Calculated properties

Task: estimate the DFT-r2SCAN result for diffusion of the O vacancy along the Σ13 (510)[001] symmetric tilt grain boundary in rock-salt MgO (charge 0) (remark: not checked against measurements; not relaxed in its magnetic state).
Answer: energy change on moving the defect from bulk MgO to the boundary (negative if energetically favourable) -0.75 eV